Computed values

SevenNet-0 (machine-learned potential) gives MnIrCu2 (I4/mmm) (remark: without LO-TO splitting) a highest Γ-point phonon frequency of 213 cm^-1.

r2SCAN predicts that CsOsF6 (R-3) (+3% axial strain in the [1-100] direction) has a lowest zone-center optical phonon frequency (negative if imaginary) of 55.61 cm^-1.